{"formula": "brucite-type H2ZnO2", "xc": "PBE+D3(BJ)", "stiffness matrix element C44 [GPa]": 25.88, "Poisson's ratio ν_H in the Hill approximation": 0.263}
{"formula": "ordered InSe0.75S0.25", "sg": "P3m1, #156", "xc": "PET-OMat-S+D3(BJ) (machine-learned potential)", "stiffness matrix element C44 [GPa]": 5.37, "Poisson's ratio ν_H in the Hill approximation": 0.316}
{"formula": "ZnSiO3", "sg": "R32", "xc": "PBE", "stiffness matrix element C44 [GPa]": 77.72, "Poisson's ratio ν_H in the Hill approximation": 0.332, "longitudinal sound velocity v_l (polycrystalline) [km/s]": 7.853, "polycrystalline transverse sound velocity [km/s]": 3.936, "Θ_D (elastic) [K]": 627.4}
{"formula": "ordered InTe0.5Se0.5", "sg": "P6_3mc, #186", "xc": "rev-vdW-DF2", "stiffness matrix element C44 [GPa]": 7.50, "Poisson's ratio ν_H in the Hill approximation": 0.275}
{"formula": "TaSiC2", "sg": "R3m, #160", "xc": "PET-MAD-S 1.6 (machine-learned potential)", "stiffness matrix element C44 [GPa]": 78.88}
{"formula": "ordered Sn0.5Ge0.5Se0.5Te0.5", "sg": "R3m, #160", "xc": "SevenNet-l3i5 (machine-learned potential)", "stiffness matrix element C44 [GPa]": 15.27, "Poisson's ratio ν_H in the Hill approximation": 0.310, "longitudinal sound velocity v_l (polycrystalline) [km/s]": 3.029, "polycrystalline transverse sound velocity [km/s]": 1.589, "Θ_D (elastic) [K]": 173.0}
{"formula": "Al3AsSb2", "sg": "P3m1, #156", "xc": "MACE-MPA-0 (machine-learned potential)", "stiffness matrix element C44 [GPa]": 23.37}
{"formula": "SnSi2Ge3", "sg": "I-4m2, #119", "xc": "PBE", "stiffness matrix element C44 [GPa]": 53.19}